First-principles data

Experimentally, NiH (Fm-3m) has a formation enthalpy of -4.4 kJ/mol.
Task: estimate the DFT (r2SCAN) result for fcc NiH.
Answer: formation energy 0.0 eV atom⁻¹

Q: What does DFT-PBEsol give for Nb12AlGe2Sb in Fm-3?
A: The formation energy is -0.3 eV atom⁻¹.

Q: What does r2SCAN+rVV10 give for Ba2CaCu2AuO7 in Pmmm?
A: The formation energy is -1.8 eV atom⁻¹.

Task: estimate the DFT (r2SCAN) result for ZnBeSi2O6 in C222.
Answer: formation energy -2.7 eV atom⁻¹

Q: What does r2SCAN+rVV10 give for InSb2Se4Cl in C2/m?
A: The formation energy is -0.5 eV atom⁻¹.

Task: estimate the DFT (r2SCAN) result for WTeO5 in P2_1.
Answer: formation energy -1.8 eV atom⁻¹

Task: estimate the r2SCAN+rVV10 result for ScInO2 in R3m.
Answer: formation energy -2.6 eV atom⁻¹

Task: estimate the DFT (r2SCAN) result for ScHfOs2 in Fm-3m.
Answer: formation energy -0.6 eV atom⁻¹